r2SCAN+rVV10 predicts that a surface N atom (bonded to H and 2 Si; 0.3 Å below the adsorbate-free surface's top heavy atom) beside reacted iPrOH (split into C3H7O (on Si) and H (on N)) on clean β-Si₃N₄(0001) surface (at a coverage of 0.67/nm²) (remark: the surface is metastable, as it has a lower form; other products may be lower) has a d(N–H) of 1.01 angstrom and a d(N–Si) of 1.71 angstrom.
RPBE on r2SCAN geometries predicts that one impact of a neutral 50 eV Ar atom on initially bare TiN(100), after adding 8.4 Cl per nm² (incident along the normal, aimed at a point 0.1 Å from the highest atom, which is Cl, on a line that passes 0.10 Å from Cl 2.2 Å above the top and 0.10 Å from Ti at the top, slab at 0 K) (remark: not checked against measurements; an atom too slow to escape was removed all the same; one trajectory, not a mean) has a residual energy change ΔE (relaxed slab and departed species at rest minus unperturbed slab and free projectile) of 2.16 eV.
transition-state theory on rev-vdW-DF2//r2SCAN+rVV10 gives the reaction GeCl4(g) + H* → GeCl3* + HCl(g) (exchange with a surface group; the two bonds swap partners) at a surface Si atom on hydrogen-covered silicon (111) surface (1.15 nm² simulation cell) (remark: not checked against measurements) a log10(rate/s⁻¹) per free site from the gas at 1 Torr, 400 °C of -10.3, a log10(rate/s⁻¹) per free site from the gas at 1 Torr, 600 °C of -7.3, a log10(rate/s⁻¹) per free site from the gas at 1 Torr, 800 °C of -5.3, a log10(rate/s⁻¹) per free site from the gas at 1 Torr, 1000 °C of -3.9, a lg(k/s⁻¹), adsorbed state → TS, at 400 °C of -1.2 and a lg(k/s⁻¹), adsorbed state → TS, at 600 °C of 2.1.
r2SCAN gives an O atom (bonded to 3 Ga; 2.75 Å from the defect) at an O vacancy (charge +2; the missing O was bonded to 2 Ga; nearest metals Ga at 2.5 Å, Ga at 2.9 Å, Ga at 3.2 Å, Ga at 3.4 Å and Ga at 3.6 Å) in amorphous Ga2O3 (remark: such values missed their lab check; a learned potential made the glass; includes a lasting rearrangement of the glass) a C_Q (e²qQ/h) of ¹⁷O of 6.75 MHz and a η_Q of 0.17.
HSE06 ΔSCF on r2SCAN+rVV10 geometries predicts that a surface O atom (bonded to 3 La, and to Ru of the adsorbate; 0.1 Å above the adsorbate-free surface's top heavy atom) beside intact adsorbed RuO4 on hexagonal La₂O₃ with a bare (0001) surface (at a coverage of 0.83/nm²) (remark: its lab check passed, but had no case like this; the substrate's O line converged slowly; a little less sure, as it converged slowly) has a ΔBE(O 1s) vs. the substrate peak of 0.48 eV.
r2SCAN+rVV10//rev-vdW-DF2 gives the reaction Ni(tmeda)Cl2* + Al(CH3)2Cl* → Ni(tmeda)Cl* + Al(CH3)2Cl2* on Al-terminated NiAl(100) (tmeda: tetramethylethylenediamine) (remark: the same calculation in rev-vdW-DF2 missed its lab check; the barrier may be far too high, as the path may not begin at the reactant's lowest pose) an activation energy relative to the separately adsorbed reactants of 1.50 eV.
r2SCAN-D4//ωB97X-D3(BJ) predicts that gaseous As(NEt2)2(OH) (name: bis(diethylamino)(hydroxy)arsine) (remark: not checked against measurements) has an IP_vert of 7.21 eV and an adiabatic ionisation energy of 6.88 eV.
r2SCAN predicts that grain-boundary diffusion of In along the (101̄1)[12̄10] symmetric tilt boundary of hcp Ru (remark: this method missed its lab check) has a Q = E_f + E_m along [12̄10] (E_f = 0 if no defect must form) of 3.54 eV, a Q = E_f + E_m along [101̄2̄] (E_f = 0 if no defect must form) of 4.26 eV, an activation energy in the easiest direction minus the bulk value of -1.23 eV and an activation energy in the easiest direction minus the bulk value, plus the segregation energy of -1.58 eV.
rev-vdW-DF2 gives the band of the Si-O stretch of O bonded to Hf and Si (mixed with the Hf-O stretch of O bonded to Hf and Si; one mode per cell) at the reacting site before the step Hf-O-H* + SiMe3(NMe2) → Hf-O-SiMe3* + HNMe2 (earlier: HfCl4 binds at O-H and loses Cl as HCl, then H2O replaces the grafted group's Cl with OH, releasing HCl (three times)) on α-cristobalite SiO2(101) with 4.9 single silanols per nm² (1.6 nm² cell) a ⟨d⟩ of the stretching bonds of 1.621 angstrom.
HSE06 gives oxygen-vacancy–fluorine complex near the interface of an amorphous ZrO₂ film on amorphous SiO₂ (1.2 Å into the a-ZrO₂ from interface 1) (remark: one site in one model; includes a wider rearrangement of the stack; its depth differs with its charge; not checked against measurements) a binding energy of F relative to a free F atom (positive if bound), charge state +1 before and after binding of 7.05 eV and a binding energy of F relative to a free F atom (positive if bound), Fermi level at the CBM of amorphous ZrO₂ of 5.73 eV.
LAK on r2SCAN geometries gives a Zn atom (bonded to 4 O; 2.74 Å from the defect) at an O vacancy (charge +2; the missing O was bonded to 3 In and 1 Ga; nearest metals Ga at 2.3 Å, In at 2.6 Å, In at 2.6 Å, In at 2.6 Å and Zn at 2.7 Å) in amorphous InGaZnO_x (In/Ga/Zn molar ratio 4/1/1) (remark: such values missed their lab check; a learned potential made the glass) a QCC C_Q for Zn-67 of -14.1 MHz.
PBEsol predicts that Zr diffusion along the Σ13 (320)[001] symmetric tilt grain boundary in fcc Cu (remark: the same calculation in r2SCAN missed its lab check) has a migration barrier of the Zr_Cu–V_Cu complex in the [001] direction of 1.53 eV, a migration barrier of the Zr_Cu–V_Cu complex in the [23̄0] direction of 2.23 eV and a migration activation energy E_m of interstitial(cy) Zr parallel to [001] of 1.88 eV.
PBEsol ΔSCF on r2SCAN+rVV10 geometries gives an O atom (bonded to C and Hf, and to Al of the surface) of intact adsorbed Hf(OtBu)4 on am-Al₂O₃ with a surface OH concentration of 7.2 per nm² (at a coverage of 0.45/nm²) (remark: not checked against measurements; one small patch, and a learned potential made the glass; the surface is metastable, as it has a lower form; partly dissociated, with a bond stretched by over 18%; a bond of the surface opens) a core-level O 1s binding-energy shift (relative to O bonded to C and Hf in gaseous Hf(OtBu)4) of 0.04 eV.
r2SCAN on HSE06 geometries gives an Ag_Si center in β-SiC (3C polytype, charge +1, spin 1, about C3v symmetry, nucleus: Si with 4 C at 1.88 to 1.89 Å, 1.88 Å from the atom with the most spin, mean of 3 alike) a net unpaired spin inside the atomic Voronoi polyhedron of 0.001 electrons.
r2SCAN+rVV10//rev-vdW-DF2 predicts that MoO(OH)I₂(ads) → MoO₂I₂(ads) + H(ads) on the Mo(111) surface (remark: the same calculation in rev-vdW-DF2 missed its lab check) has a barrier height from the adsorbed reactant to the transition state of 1.30 eV.
r2SCAN on HSE06 geometries gives a nearest-neighbor V_O–Nb_Hf pair in monoclinic HfO₂ (charge -2, spin 1/2, on the O site with 4 Hf at a mean 2.20 Å, about C1 symmetry, nucleus: O with 2 Hf at 2.01 to 2.02 Å and 1 Nb at 2.08 Å, 2.08 Å from the atom with the most spin) (remark: in a test radical the isotropic part was over 25% off the all-electron value) a ¹⁷O Fermi contact term of -7.88 MHz and a ¹⁷O anisotropic hfi parameter (A∥ − a)/2 of -5.53 MHz.
HSE06 ΔSCF on r2SCAN geometries gives an O atom (neighbours Ga at 1.79 Å (which has 4 O), In at 2.11 Å (5 O), In at 2.12 Å (6 O)) in amorphous ternary oxide containing indium and gallium in a mole ratio of 1 to 1 (melt-quench model no. 5, without defects) (remark: not checked against measurements; a learned potential made the glass) a ΔE_B(O 1s) with respect to the pristine-film O average of -0.13 eV.
r2SCAN gives a Zn atom (bonded to 4 O; 3.96 Å from the defect) at an O vacancy (charge 0; the missing O was bonded to 1 Ga and 3 Zn; nearest metals Zn at 1.4 Å, Ga at 1.7 Å, Zn at 2.5 Å, Zn at 2.7 Å and Zn at 2.8 Å) in amorphous ternary oxide containing gallium and zinc in a mole ratio of 1 to 2 (remark: not checked against measurements; a learned potential made the glass; with the core hole its sign may differ) an initial-state Zn 1s core-level binding energy shift relative to the Zn average in the defect-free film of -0.15 eV and a Zn 1s binding energy shift without final-state effects, relative to the same atom in the absence of the defect of -0.06 eV.
r2SCAN-D4/SMD//B3LYP-D4 gives Si–O bond cleavage in the hafnium silicate cluster model Si(OH)₃–OHf(OH)₃ by F⁻ in aqueous solution (plus 3 explicit H2O, etchant conc. 1 M, proceeding associatively) (remark: this method missed its lab check; the change with temperature is unreliable; the metal has fewer neighbors than in many solids, so may react far more easily than its film; the metal may hold too few waters; forms with a further bridge, which can be much lower, were left out) a log10 of the pseudo-first-order Eyring rate constant per bond in s⁻¹ at 80 °C and 1 mol/L etchant of 4.6.
HSE06 on r2SCAN geometries gives an O atom (bonded to 4 Zn; 2.71 Å from the defect) at an O vacancy holding one H (charge -1; as H on metal; the missing O was bonded to 2 Ga and 2 Zn; nearest metals Zn at 1.3 Å, Ga at 1.9 Å, Ga at 2.4 Å, Zn at 2.5 Å and Zn at 2.9 Å) in amorphous InGaZnO_x (In/Ga/Zn molar ratio 1/1/4) (remark: such values missed their lab check; a learned potential made the glass; metals trap two of the electrons, and in HSE06 such forms are almost never as stable as charge +1) a C_Q (e²qQ/h) of ¹⁷O of 2.41 MHz.
LC-ωPBE-D3(BJ)/SMD//B3LYP-D4 predicts that the aqueous cleavage of the Sn-O bond of Sn(OH)3-OGa(OH)2(H2O) (a cluster model of an oxide of In, Ga, Zn or Sn, such as IGZO or ITO) by oxalic acid (extra explicit waters: 3, etchant: 1 M, path: new group binds to the metal first) (remark: this method missed its lab check; the change with temperature is unreliable; rough, as its top isn't a saddle; the metal has fewer neighbors than in many solids, so may react far more easily than its film; the metal may hold too few waters; ωB97M-V's barriers on metals are below measured ones; forms with a further bridge, which can be much lower, were left out) has a log10 of the pseudo-first-order Eyring rate constant per bond in s⁻¹ at 80 °C and 1 mol/L etchant of 4.6.
LAK on r2SCAN geometries gives an O atom (bonded to 3 In and 1 Zn; 2.74 Å from the defect) at an O vacancy with one H 2.5 Å away (charge -1; as H on metal; the missing O was bonded to 2 In and 2 Zn; the metals nearest to the vacant site are In at 1.7 Å, Zn at 1.8 Å, In at 2.1 Å, Zn at 2.3 Å and Ga at 3.4 Å) in a-InGaZnO₄ (low density, 5.24 g/cc) (remark: such values missed their lab check; a learned potential made the glass; it may ionize in a larger cell; metals trap two of the electrons, and in HSE06 such forms are almost never as stable as charge +1) a C_Q (e²qQ/h) of ¹⁷O of 1.87 MHz.
r2SCAN predicts that a Ga atom (bonded to 4 O; 3.74 Å from the defect) at an O vacancy holding one H (charge +1; as H on metal; the missing O was bonded to 1 In, 1 Ga and 1 Zn; nearest metals Ga at 1.9 Å, In at 2.2 Å, Zn at 2.2 Å, Ga at 3.4 Å and Ga at 3.6 Å) in amorphous InGaZnO_x (In/Ga/Zn molar ratio 1/4/1) (remark: such values missed their lab check; a learned potential made the glass) has a ⁷¹Ga QCC (C_Q) of -11.8 MHz and a η_Q of 0.38.
harmonic transition-state theory on RPBE//rev-vdW-DF2 predicts that the elementary step SiH₂Cl₂* → SiH₂Cl* + Cl* on the Si-terminated (111) surface of NiSi₂ at a preadsorbed Si coverage of 15.6 nm⁻² (periodic surface cell of 1.15 square nanometres) has a log10 of the probability of reaction per surface impingement from the gas at 300 °C of -13.0.